First-principles data

compound	space group	theory	result
Sc4CSe3	I4/mmm	DFT (r2SCAN)	mean Bader charge (Sc) 1.65 e; mean Bader charge (C) -2.19 e; mean Bader charge (Se) -1.47 e
BaCu2Ga2	I4/mmm, No. 139	DFT (r2SCAN)	mean Bader charge (Ba) 1.28 e; mean Bader charge (Cu) -0.38 e; mean Bader charge (Ga) -0.26 e
HfMnSi	Pnma, No. 62	DFT (r2SCAN)	mean Bader charge (Hf) 1.45 e; mean Bader charge (Mn) 0.05 e; mean Bader charge (Si) -1.50 e
C6H2N10O10	P2_1/c, No. 14	r2SCAN+rVV10	mean Bader charge (C) 0.74 e; mean Bader charge (H) 0.21 e; mean Bader charge (O) -0.41 e; mean Bader charge (N) -0.08 e
NbNi6In	P4/mmm	DFT (r2SCAN)	mean Bader charge (Nb) 1.28 e; mean Bader charge (Ni) -0.30 e; mean Bader charge (In) 0.53 e
Co3NiAl4	P4/mmm, No. 123	DFT (r2SCAN)	mean Bader charge (Co) -2.05 e; mean Bader charge (Ni) -1.80 e; mean Bader charge (Al) 1.99 e
Ca2Rh4Sb3As	P-4m2, No. 115	DFT (r2SCAN)	mean Bader charge (Ca) 1.44 e; mean Bader charge (Rh) -0.72 e; mean Bader charge (Sb) 0.10 e; mean Bader charge (As) -0.28 e
hexagonal Mn3Sn	-	DFT (r2SCAN)	mean Bader charge (Mn) 0.23 e; mean Bader charge (Sn) -0.70 e
AuF	I4_1/amd, No. 141	DFT (r2SCAN)	mean Bader charge (Au) 0.57 e; mean Bader charge (F) -0.57 e
Co3IrGa4	I4/mmm, No. 139	DFT (r2SCAN)	mean Bader charge (Co) -0.23 e; mean Bader charge (Ir) -1.27 e; mean Bader charge (Ga) 0.49 e
C14H21NO4	P-1, No. 2	r2SCAN+rVV10	mean Bader charge (C) 0.26 e; mean Bader charge (H) 0.05 e; mean Bader charge (O) -1.02 e; mean Bader charge (N) -0.57 e
AgCuS	Fddd, No. 70	DFT (r2SCAN)	mean Bader charge (Ag) 0.40 e; mean Bader charge (Cu) 0.40 e; mean Bader charge (S) -0.80 e